First-principles data

O_i near the a-HfO2/a-SiO2 interface, 3.4 Å inside a-HfO2 from interface 2, coordinated by 2 O (q = +2) or 4 Hf (q = -2)
functional: TASK
remark: one site in one model; shallow levels aren't counted; includes a wider rearrangement of the stack; the defect moves or rebonds away from this site
stable defect charge at EF − EV = 0, with EV that of a-HfO2: 0.00 e
q at EF = E_CBM of amorphous HfO2: -2 e